First-principles data

Compound & Space group & Functional & Result \\
\hline
Rb₄CePa₃O₁₂ & Im-3m & r2SCAN & electrons per atom (filled shells, Pa 6d) 1.7; band centre from the Fermi level (filled shells, Pa 6d) -2.52 eV; electrons per atom (filled shells, Pa 5f) 1.5; band centre from the Fermi level (filled shells, Pa 5f) -1.38 eV; electrons per atom (filled shells, O 2p) 4.7; band centre from the Fermi level (filled shells, O 2p) -1.51 eV \\
FrHBr₂ & C2/c & r2SCAN+rVV10 & electrons per atom (filled shells, H 1s) 0.6; band centre from the valence band top (filled shells, H 1s) -4.36 eV; electrons per atom (filled shells, Br 4p) 5.5; band centre from the valence band top (filled shells, Br 4p) -0.72 eV \\